HSE run on wurtzite AlN (P63mc), Co on Al's site, charge -2, spin 1, about C1 symmetry, nucleus: Co with 4 N at 2.06 to 2.14 Å, part of the defect and with the most spin (remark: not checked against measurements) finished: quadrupolar coupling constant CQ of ⁵⁹Co = 33.5 MHz, η_EFG = 0.32
GGA-PBEsol run on hydroxylated w-ZnO(10-10) with terminal OH, bridging OH and H2O coverages of 3.0, 3.0 and 3.0 nm⁻² respectively, band of the Zn-O stretch of OH bonded to Zn (4 modes per cell), cell area 1.3 nm² finished: bond length averaged over the stretching bonds = 1.946 Å